compound; symmetry; method; nearest neighbours (H–N) [Å]; nearest neighbours (C–H) [Å]; nearest neighbours (C–N) [Å]; nearest neighbours (C–S) [Å]
C₁₆H₁₂N₈S₂; No. 2; r²SCAN+rVV10; 1.03; 1.08; 1.30; 1.73